First-principles data

With DFT-r2SCAN, we obtain for YMg4Pd2 (P42/mnm, no. 136) an enthalpy of formation of -0.5 eV per atom.
Calculations on Sc4Au3Ga (R-3m) with DFT-r2SCAN yield an enthalpy of formation of -0.8 eV per atom.
With r²SCAN+rVV10, we obtain for K2SnP2 (Ibam, no. 72) an enthalpy of formation of -0.5 eV per atom.
Calculations on K3VF6 (C2/m, no. 12) with r²SCAN+U yield an enthalpy of formation of -3.2 eV per atom. Experiment gives K3VF6 (phase not stated) a formation enthalpy of -3026 kJ/mol (single crystal, 298 K).
With DFT-r2SCAN, we obtain for K2CO3 (P63/mmc) an enthalpy of formation of -1.9 eV per atom. Measurements on K2CO3 (P21/c) find a formation enthalpy of -1151 kJ/mol (298 K).
Calculations on BaCo2Ga9 (P6/mmm) with DFT-r2SCAN yield an enthalpy of formation of -0.3 eV per atom.
Calculations on Li5NiOF5 (P4/mmm, no. 123) with r²SCAN+U yield an enthalpy of formation of -2.8 eV per atom.
Calculations on Rb3Sc(AsO4)2 (P-3m1, no. 164) with DFT-r2SCAN yield an enthalpy of formation of -2.2 eV per atom.